Computed values

| Compound | Symmetry | Method | Result |
|---|---|---|---|
| HfTaN<sub>3</sub> | Cmcm | a learned potential, which relaxed it where DFT didn't | MLIP equilibrium volume V<sub>0</sub> 10.96 Å³ per atom; formation energy (MLIP relaxation, no DFT) -1.404 eV per atom; energy above the hull after geometry optimization with a machine-learning force field alone -1 meV per atom |
| Ba<sub>2</sub>MgH<sub>6</sub> | P-3m1 | r2SCAN meta-GGA | density 3.99 g/cm³; energy above the lowest-energy combination of other phases -23 meV per atom; atomization energy per atom 2.77 eV per atom |
| TlAlSe2 | I-4m2 | HSEsol | total magnetic moment per atom 0.00 μ_B/atom |
| Cr<sub>3</sub>WO<sub>8</sub> | Immm | r2SCAN+U | largest local moment 2.29 μB; magnetization 0.76 T; absolute DOS spin polarization at E<sub>F</sub> 100 %; energy of the lowest non-ferromagnetic order relative to the ferromagnetic state 4.8 meV per magnetic atom |